Calculations on Fdd2 Ag2O3(010) on P-3m1 MgCl2(0001) with r²SCAN+rVV10 with HSE06 band edges yield a VBO (film − the substrate) of 1.86 eV and a CBO (film − the substrate) of -3.44 eV.
With r²SCAN+rVV10, we obtain for hexagonal WSe2(0001)/cubic SnTe(111) a work of separation W_sep of 0.268 J/m2, a d_min (film–substrate) of 3.29 angstrom and a dipole potential step across the interface of 0.0115 eV.
With r²SCAN+rVV10, we obtain for a MgI2/MgAl2S4 heterobilayer a binding energy per unit area of 10.0 meV/Å^2, an interlayer distance of 3.83 angstrom and an interlayer dipole step of -0.00379 eV.
With r²SCAN+rVV10, we obtain for Fm-3m Cu(111) on I4/mmm Sr4P2O(101), fit 3 a d_min (film–substrate) of 2.34 angstrom and a dipole potential step across the interface of 3.17 eV.
Calculations on a PbBi2Te4/antimonene heterobilayer with r²SCAN+rVV10 with HSE06 band edges (remark: unreliable, as it has next to no gap; this method failed a lab check: barrier for holes) yield a VBO (bottom layer − the top layer) of 0.616 eV.
Calculations on Ni(111) on CdF2(111) (fluorite structure) with r²SCAN+rVV10 (remark: this method failed a lab check: a work of adhesion's change between two substrates) yield a work of separation W_sep of 0.940 J/m2, a work of adhesion (capped at twice the metal surface energy) of 0.945 J/m2 and an equilibrium contact angle of 128 deg.
Calculations on anti-Ruddlesden-Popper Ca4P2O(001)/cubic YNiBi(110), fit 2 with r²SCAN+rVV10 yield a work of separation W_sep of 1.00 J/m2, a d_min (film–substrate) of 2.85 angstrom and a dipole potential step across the interface of -0.878 eV.
Calculations on C2/m Sb2AsS2(20-1) on Fd-3m Ge(110) with r²SCAN+rVV10 with HSE06 band edges yield a VBO (film − the substrate) of -0.155 eV and a CBO (film − the substrate) of -0.220 eV.